Computed values

When the (11-20) surface of Mg2CdZnO4 in P3m1 (8.4 Å film) is calculated with SCAN, the CBM depth below vacuum is 4.08 eV.

In experiments on AlAs (zincblende, F-43m), the electron affinity is 3.5 eV (298 K). We ran WC on a (11-20) slab of WZ aluminium arsenide (8.0-Å-thick slab) and found that its CBM depth below vacuum is 3.80 eV.

When a (010) slab of lead silicide Pb2Si in Imm2 (6.9-Å-thick slab) is calculated with PET-OMAD-S (machine-learned potential) (remark: doubtful: the cells may differ in a second way, such as a distortion that only some of them made, so their differences needn't come from the stated change), the surface energy γ is 0.20 J/m2.

When a (0001) slab of alpha-quartz germanium(IV) oxide in P3_221 (9.4-Å-thick slab) is calculated with PBE+D3(BJ), the CBM depth below vacuum is 4.87 eV.

We ran DFT (LDA) on W2S3Te in Pmn2_1 (remark: doubtful) and found that its electron band mass is 0.54 m0.

We ran DFT-PBE on the Co-Ir compound Co3Ir in P6_3/mmc and found that its density of electronic states g(E) within roughly 0.4 eV on either side of the Fermi level is 1.271 states/eV per atom, its spin polarisation near the Fermi level is -7.27 % and its highest spin moment of any atom is 1.502 Bohr magnetons.

When a neutral Ge vacancy (site 6 of 8) in Ge4Si3 in R3m (42-atom cell, Ge-rich) is calculated with rev-vdW-DF2 (remark: doubtful: it includes the strain energy of another functional's geometry), the E_f is 1.59 eV.

When a nanosheet of WSeTe in R3m (2-layer) is calculated with r2SCAN+D3(BJ) (remark: doubtful), the ionization potential (IP) is 4.14 eV.